Within DFT-PBEsol, CsAuSe in Cmcm is found to have a formation enthalpy of -0.72 eV atom⁻¹.

Ba2ZrRuO6 in Fm-3m was studied in SCAN (remark: doubtful: it includes the strain energy of another functional's geometry), where its formation enthalpy equals -2.83 eV atom⁻¹.

Sn7Ge2Si7 in P3m1 was studied in DFT (r2SCAN), where its unit-cell edge length a equals 4.192 angstrom, its cell parameter along the c axis equals 27.84 angstrom, its mass density equals 4.596 g/cm3, its mean nearest-neighbor separation equals 2.529 angstrom, its minimum first-shell distance around Si equals 2.344 angstrom and its distance from Si to its farthest first-shell neighbor equals 2.627 angstrom.

Within PBE+D3(BJ), rock-salt BaTe in Fm-3m (-4.5% uniaxial strain along [111]) is found to have a calculated smallest direct gap of 1.763 eV.

Within DFT (r2SCAN), Ga3N2P in P3m1 is found to have a volume per atom of 14.1 A^3/atom.

HgCdSTe in P3m1 was studied in MACE-MPA-0 (machine-learned potential), where its Hill-averaged shear modulus GH equals 12.90 GPa, its isotropic Young's modulus in the Voigt–Reuss–Hill (VRH) scheme equals 34.79 GPa, its elastic constant C11 equals 56.99 GPa, its elastic constant C12 equals 32.29 GPa, its elastic constant C13 equals 25.42 GPa and its elastic constant C33 equals 63.86 GPa.

TiCrNb2N4 in P3m1 (at 2.5 GPa) was studied in WC, where its calculated energy gap equals 0.00 eV.

WO in Pm-3m was studied in DFT (r2SCAN), where its D(E) averaged from about 0.2 eV below to about 0.2 eV above EF equals 0.782 states/eV per atom, its Hill-averaged shear modulus GH equals 118.9 GPa, its isotropic Young's modulus in the Voigt–Reuss–Hill (VRH) scheme equals 317.9 GPa, its elastic constant C11 equals 579.2 GPa, its elastic constant C12 equals 198.7 GPa and its elastic constant C44 equals 85.94 GPa.

Within DFT-PBEsol, GaAlAs2 in Cm (-0.8% uniaxial strain along [100]) is found to have a hole effective mass mh* harmonically averaged over directions of 0.158 m0, an elastic strain energy of 0.566 meV/atom and a uniaxial stress σ (positive in tension) of -0.975 GPa.

Within DFT-PBE, cubic CaVO3 (remark: doubtful) is found to have a maximum site-projected spin moment of 0.254 Bohr magnetons.

RbAu in Pm-3m (+2.25% biaxial strain in the (001) plane, other dimensions held) was studied in DFT-PBE, where its mean nearest-neighbor separation equals 3.688 angstrom, its minimum first-shell distance around Au equals 3.688 angstrom and its distance from Au to its farthest first-shell neighbor equals 3.688 angstrom.

Within MACE-MPA-0 (machine-learned potential), WVC2 in Pmm2 (+3% biaxial strain in the (001) plane) is found to have an elastic strain energy of 39.49 meV/atom and an average in-plane stress (tensile positive) of 20.57 GPa.